1. AlB2-type YSi2 (10-11) deposited on Ag5SbS4 (010): r2SCAN+rVV10 (remark: this method failed a lab check: work of separation) work of separation 1.08 J m-2
2. Fm-3m SrTe(100) on P42/mmc PtS(001): r2SCAN+rVV10 work of separation 0.436 J m-2, smallest cross-interface atomic separation 3.25 Å, interface dipole potential -1.08 eV